DFT results

## famatinite-type Cu₃SbSe₄, holes
HSE06 with spin–orbit coupling results
peak thermoelectric power factor per relaxation time at 300 K: 10 ×10¹⁰ W/(m K² s)
peak thermoelectric power factor per relaxation time at 600 K: 33 ×10¹⁰ W/(m K² s)
peak thermoelectric power factor per relaxation time at 900 K: 59 ×10¹⁰ W/(m K² s)

## Ga₂Te₂S (Cc), evaluated at temperature T = 600 K
r²SCAN+rVV10 results
size of cubic forces relative to harmonic forces in per cent for classical thermal motion: 27
four-phonon share of heat-carrying phonon scattering in per cent: 18
percentage of lattice thermal conductivity from wave-like tunnelling: 6

## B2 TiCo (Pm3̄m)
r2SCAN results
net spin moment: 0.45 Bohr magnetons per atom

## Al₂SiO₄F₂ (Pnma), evaluated at temperature T = 600 K
r2SCAN results
size of cubic forces relative to harmonic forces in per cent for classical thermal motion: 17
four-phonon share of heat-carrying phonon scattering in per cent: 5
percentage of lattice thermal conductivity from wave-like tunnelling: 12